Within GGA-PBEsol, CdSnSe2 (P4/mmm) (on the lattice of SnGeSe2) is found to have a nearest-neighbor distance averaged over all atoms of 2.881 Å and a mean bond length between the Cd site and its 6 nearest neighbours of 2.882 Å.
Within GGA-PBE, Cd2Ba3As4 (C2/m) (on the lattice of Ba3Zn2As4) is found to have a nearest-neighbor distance averaged over all atoms of 2.869 Å and a mean bond length between the Cd site and its 4 nearest neighbours of 2.766 Å.
Cd4SSeTe2 (R3m) (+4.5% biaxial strain in the (0001) plane, other dimensions held) was studied in GGA-PBE, where its nearest-neighbor distance averaged over all atoms equals 2.764 Å, its smallest first-neighbour distance of tellurium equals 2.893 Å and its longest Te bond length in the first coordination shell equals 2.905 Å.
Within GGA-PBEsol, an isolated sheet of Sn2Ge2S4TeSe3 (-0.8% biaxial strain in its plane) is found to have a nearest-neighbor distance averaged over all atoms of 2.522 Å, a thickness between the outermost atoms of 3.347 Å and a longest Ge bond length in the first coordination shell of 2.731 Å.
Hf2TiWO8 (Pmmm) (+2.4% uniaxial strain along [100], other dimensions held) was studied in GGA-PBEsol, where its nearest-neighbor distance averaged over all atoms equals 2.033 Å, its smallest first-neighbour distance of oxygen equals 2.004 Å and its longest O bond length in the first coordination shell equals 2.096 Å.
Within PBE+D3(BJ), HfCl4 (P2/c) (+1.5% biaxial strain in the (001) plane, other dimensions held) is found to have a nearest-neighbor distance averaged over all atoms of 2.377 Å, a smallest first-neighbour distance of chlorine of 2.309 Å and a longest Cl bond length in the first coordination shell of 2.652 Å.
Within GGA-PBE, NiPtCo2Si4 (Pm) (+2.25% shear strain between [100] and [010]) is found to have a nearest-neighbor distance averaged over all atoms of 2.297 Å, a smallest first-neighbour distance of platinum of 2.398 Å and a longest Pt bond length in the first coordination shell of 2.856 Å.
Cu2Al3 (P-3m1) (on the lattice of Pd2Al3) was studied in GGA-PBEsol, where its nearest-neighbor distance averaged over all atoms equals 2.538 Å and its mean bond length between the Cu site and its 11 nearest neighbours equals 2.682 Å.
Zn4PbS5 (R3m) (on the lattice of PbZn4Se5) was studied in GGA-PBEsol, where its nearest-neighbor distance averaged over all atoms equals 2.464 Å and its mean radius of the first coordination shell around the sulfur site equals 2.440 Å.
ZrSi2O6 (C2) (+2% uniaxial strain along [100], other dimensions held) was studied in GGA-PBE, where its nearest-neighbor distance averaged over all atoms equals 1.672 Å, its smallest first-neighbour distance of silicon equals 1.634 Å and its longest Si bond length in the first coordination shell equals 1.640 Å.
NiRuGe2 (P21) (+3% biaxial strain in the (010) plane, other dimensions held) was studied in GGA-PBE, where its nearest-neighbor distance averaged over all atoms equals 2.456 Å, its smallest first-neighbour distance of ruthenium equals 2.485 Å and its longest Ru bond length in the first coordination shell equals 3.083 Å.
An isolated sheet of TiSSe (+1.2% biaxial strain in its plane) was studied in GGA-PBE, where its nearest-neighbor distance averaged over all atoms equals 2.478 Å, its thickness between the outermost atoms equals 2.926 Å, its smallest first-neighbour distance of sulfur equals 2.420 Å and its longest S bond length in the first coordination shell equals 2.420 Å.
Within GGA-PBE, an isolated sheet of Mo2S3Se (+1% biaxial strain in its plane) is found to have a nearest-neighbor distance averaged over all atoms of 2.438 Å, a thickness between the outermost atoms of 3.262 Å, a smallest first-neighbour distance of sulfur of 2.412 Å and a longest S bond length in the first coordination shell of 2.428 Å.
Within GGA-PBEsol, HfTaVC3 (P3m1) (on the lattice of VTaNbC3) is found to have a nearest-neighbor distance averaged over all atoms of 2.149 Å and a mean bond length between the Hf site and its 6 nearest neighbours of 2.234 Å.
Within GGA-PBE, In2Ag9Au (Cmmm) (+2.25% shear strain between [001] and [010]) is found to have a nearest-neighbor distance averaged over all atoms of 2.931 Å, a smallest first-neighbour distance of silver of 2.909 Å and a longest Ag bond length in the first coordination shell of 3.045 Å.
Within GGA-PBEsol, γ′-Ni3Al (on the lattice of MnNi3) is found to have a nearest-neighbor distance averaged over all atoms of 2.478 Å and a mean bond length between the Al site and its 12 nearest neighbours of 2.478 Å.